Calculated properties

CrTa$_5$C$_3$Si$_3$ in Cm, #8 | DFT-PBEsol | mean distance from the Cr site to its 2 nearest neighbours: 2.108 Å